Within HSE, Ta5Pt in Cmmm is found to have a density of states within about 0.2 eV of the Fermi level of 0.641 states/eV per atom.
HfNbSe2Te2 in P-3m1 was studied in r2SCAN+rVV10, where its density of states within about 0.2 eV of the Fermi level equals 0.543 states/eV per atom.